* orthorhombic CaNi2Fe(PO4)3 (space group Imma, no. 74), neutral vacant O site (Va_O): r2SCAN+U change in net magnetic moment per vacancy 2 μ_B
* monoclinic LiBeN (lithium beryllium nitride) (space group P21/c, no. 14), neutral vacant N site (Va_N): r2SCAN change in net magnetic moment per vacancy 1 μ_B
* monoclinic Y2MoO6 (yttrium molybdenum oxide) (space group C2/c, no. 15), neutral vacant Mo site (Va_Mo): r2SCAN change in net magnetic moment per vacancy 0.00 μ_B
* tetragonal PZT 50/50 (space group I4mm, no. 107), neutral vacant Pb site (Va_Pb): r2SCAN change in net magnetic moment per vacancy 0.00 μ_B